Simulation summary

Crystal  Space group  Case  Theory  Result
YGa4BN6  P3m1  -  DFT (r2SCAN)  E_f -0.6 eV/atom
Ca₂Zn₂GeSn  P6̄m2  -  hybrid DFT (HSE06)  V/N 24 Å³ per atom
BeZnTe₂  Cm  -  hybrid DFT (HSE06)  theoretical E_g 2.8 eV
MgCd₃S₂Se₂  R3m  (0001)-plane biaxial strain: -1%  hybrid DFT (HSE06)  theoretical E_g 0.9 eV